DFT results

Task: estimate the r2SCAN meta-GGA result for CoFe (P-3m1).
Answer: density of states within about 0.4 eV of the Fermi level 0.460 states/eV per atom, spin polarisation near the Fermi level -42.22 %, shear modulus (Hill average) 117.9 GPa, Young's modulus (Hill average) 295.8 GPa, elastic constant C11 374.3 GPa and elastic constant C12 121.0 GPa

Task: estimate the HSE06 hybrid DFT result for NbRu₄Al₃ (Cmmm) (biaxial ε_∥ = -0.8%, (100) plane).
Answer: calculated band gap 0.00 eV

Task: estimate the HSE06 hybrid DFT result for Zr₄N₃ (C2/m).
Answer: calculated band gap 0.00 eV

Q: What does r2SCAN meta-GGA give for Mo₇Ru (Im-3m)?
A: The density of states within about 0.2 eV of the Fermi level is 0.973 states/eV per atom, the shear modulus (Hill average) is 112.7 GPa, the Young's modulus (Hill average) is 297.7 GPa, the elastic constant C11 is 441.1 GPa, the elastic constant C12 is 193.9 GPa and the elastic constant C44 is 106.0 GPa.